DFT results

According to DFT-HSE06, Ga on the Sn site in tetragonal rutile SnO2 (charge +1, spin 1, about C2v symmetry, nucleus: Sn with 6 O at 2.06 to 2.07 Å, 4.68 Å from the atom with the most spin, mean of 2 alike) (remark: the isotropic part lacks core polarization) has a smallest-magnitude principal value of the ¹¹⁹Sn hyperfine tensor of 6.21 MHz, a principal ¹¹⁹Sn hyperfine coupling constant of intermediate magnitude of 6.31 MHz and a principal ¹¹⁹Sn hyperfine coupling constant of largest magnitude of 6.70 MHz.